DFT results

crystal & case & method & remark & EA_ad [eV] \\
\hline
gaseous PH(NiPr2) & name: (diisopropylamido)hydridophosphorus & ωB97M-V//ωB97X-D3(BJ) & not checked against measurements & 0.70 \\